DFT results

1. Y3Al (space group Pm-3m): r²SCAN ħω_p (intraband, unscreened) 3.00 eV, lowest volume plasmon energy E_p 12.56 eV, −ε_1/ε_2 at 633 nm 0.69, solar absorptivity of the opaque material 41 %, visible light transmittance of a 10 nm film 34 %, average interband contribution to Im(ε) in the 800–2500 nm range 34
2. YPt2Sn2 intermetallic (space group P4/nmm, tetragonal): r²SCAN ħω_p (intraband, unscreened) 5.08 eV, minimum unscreened plasma energy over polarizations 4.95 eV, lowest volume plasmon energy E_p 13.47 eV, −ε_1/ε_2 at 633 nm 0.29, solar absorptivity of the opaque material 43 %, visible light transmittance of a 10 nm film 35 %
3. Ag2MgAsSe4 (space group I-4): r²SCAN+rVV10 ħω_p (intraband, unscreened) 1.74 eV, minimum unscreened plasma energy over polarizations 0.92 eV, lowest volume plasmon energy E_p 0.59 eV, interband absorption edge 0.72 eV, transparency bandwidth above the plasmon resonance 0.14 eV, solar absorptivity of the opaque material 73 %
4. Ca3Au2Al9 intermetallic (space group Immm, orthorhombic): r²SCAN ħω_p (intraband, unscreened) 4.32 eV, minimum unscreened plasma energy over polarizations 3.56 eV, lowest volume plasmon energy E_p 13.89 eV, −ε_1/ε_2 at 633 nm 0.01, solar absorptivity of the opaque material 38 %, visible light transmittance of a 10 nm film 17 %